r²SCAN gives BaCaH2O2At2 (Cm) (remark: without LO-TO splitting) a highest zone-center phonon frequency of 3761 cm⁻¹.